Calculated properties

Compound	Case	Theory	Remark	Result
the aqueous equilibrium [Ru(H2O)6]³⁺ + C2H4N4 ⇌ [Ru(C2H4N4)(H2O)5]³⁺ + H2O	ligand, in any protonation state: 3-amino-1,2,4-triazole	r²SCAN-D4/SMD//B3LYP-D4 with 12 explicit outer waters	the same calculation in ωB97M-V/SMD missed its lab check; the method's mean absolute error on like measurements is 1.9 log units	log10 of the binding constant at 25 °C 9.9
ferroelectric o-phase (Pca21) Hf₀.₅Zr₀.₅O₂ (001) layer between two grounded Rh (111) contacts	8 cation planes thick, ordered alloy, fcc Rh strained to fit the film, abrupt single-domain model, polarization counted from cubic fluorite	TASK on r²SCAN+rVV10 geometries	not checked against measurements; the electrode is strained by up to 5.4%	out-of-plane electric field in the film (negative if it opposes the polarization) 1.8 MV/cm